Crystal & Space group & Case & Theory & Remark & Result & lab value \\
\hline
ZrHfNiSi3 & Amm2 & - & MACE-MPA-0 (machine-learned potential) & without LO-TO splitting & top zone-centre optical mode 326 1/cm & - \\
In₃Al₃P₅Bi & Cm & - & hybrid DFT (HSE06) & - & atomic volume 24.7 Å3/atom & - \\
TiSn₂S₄Se₂ & P3̄m1 & - & rVV10 & without LO-TO splitting & top zone-centre optical mode 320 1/cm & - \\
Ir₂Ga₃ & P3̄m1 & - & hybrid DFT (HSE06) & - & theoretical E_g 0.00 eV & - \\
gamma-tellurium dioxide & - & +3% [010]/[001] shear strain & DFT (r2SCAN) & - & static dielectric constant 15.3 & unstrained TeO2 (paratellurite, P41212): static permittivity = 23.44 (single crystal, 300 K) \\
CuTlTe2 & I-42d & -0.5% biaxial strain in the (001) plane & PET-MAD-S 1.6 (machine-learned potential) & - & energy relative to the unstrained structure 0.233 meV/atom; mean biaxial stress (tension positive) -0.238 GPa & - \\
KMg₂InSe₂S₂ & Fmm2 & - & DFT (LDA) & doubtful & orientationally averaged effective hole mass (harmonic average) 0.894 m0 & - \\
CsBeBrCl2 & Cc & - & EV93 & - & average electronic part of the relative permittivity 2.537; zero-frequency electronic refractive index (directional average) 1.593 & - \\
Sr2AgAl & C2 & - & rMS-RPBEl & - & mean density of states in a window of roughly ±0.4 eV centred on E_F 0.762 states/eV per atom & - \\
InGaB₂N₄ & Amm2 & - & DFT-PBEsol & - & static dielectric constant 14.9 & - \\
Ba₂CuSi & R3m & - & hybrid DFT (HSE06) & - & heat of formation -0.32 eV/atom & - \\
molybdenum diphosphide & C2/m & - & HISS & - & Debye temperature from elastic constants 663.5 K & - \\
SrOF & C2/m & - & DFT-PBEsol & - & heat of formation -2.97 eV/atom & - \\
CaYAuTe₃ & Cmcm & - & BEEF-vdW & - & atomic volume 30.2 Å3/atom & - \\
MgZnSn₂As₄ & Pc & - & hybrid DFT (HSE06) & - & average Sn-site bond length (4 nearest neighbors) 2.616 Å & - \\
MoAu3Zn2 & P4/mmm & - & hybrid DFT (HSE06) & - & mean density of states in a window of roughly ±0.2 eV centred on E_F 0.343 states/eV per atom & - \\